Calculated properties

We ran hybrid DFT (HSE06) on Ca3Sn2PbTe6 (#12) (under biaxial strain of +1% in the (001) plane) and found that its lowest optical phonon frequency at Γ (imaginary shown as negative) is -46.12 cm-1.

We ran TASK on RbScS2O8 (#164) (remark: doubtful) and found that its m_e* is 1.57 m_0.

We ran DFT (r2SCAN) on CdZrSeO6 (#149) and found that its E_f is -1.71 eV/atom.

We ran r2SCAN+rVV10 on ordered As2Se0.5S0.5 (#2) and found that its lowest optical phonon frequency at Γ (imaginary shown as negative) is 42.04 cm-1.

We ran hybrid DFT (HSE06) on WC-type ZrTe (uniaxially strained by +0.75% along [11-20]) and found that its calculated E_gap is 0.00 eV.

We ran vdW-DF2 on Li5InF8 (I-4m2) and found that its atomic volume is 10.4 Å³/atom.

We ran rMS-RPBEl on TaTi3Si2Ge2 (#6) and found that its calculated E_gap is 0.00 eV.

When Pb4Zn2Se3Te3 (#8) (at the lattice parameters of Pb4Cd2Se3Te3) is calculated with DFT-PBEsol, the calculated direct band gap is 0.479 eV.